Computed values

r²SCAN on HSE06 geometries predicts that Co at the In position (Co_In) in cubic indium sesquioxide (charge +1, spin 1/2, on the In site with 6 O at a mean 2.18 Å, about S6 symmetry, nucleus: In with 6 O at 2.11 to 2.22 Å, 3.82 Å from the atom with the most spin, mean of 6 alike) has a CQ(¹¹⁵In) of -139 MHz and a spin density integrated over the atom's Voronoi cell of 0.001 electrons. PBEsol on HSE06 geometries gives the vacancy–Li complex (V_O–Li_Zn) in IGZO (space group P2/m, No. 10) (Ga and Zn ordered in rows, charge 0, spin 1/2, on the O site with 3 In and 1 Zn at a mean 2.12 Å, about Cs symmetry, nucleus: In with 6 O at 2.14 to 2.21 Å, 5.79 Å from the atom with the most spin) (remark: this charge is never the stable one) a CQ(¹¹⁵In) of 146 MHz and a spin density integrated over the atom's Voronoi cell of 0.004 electrons.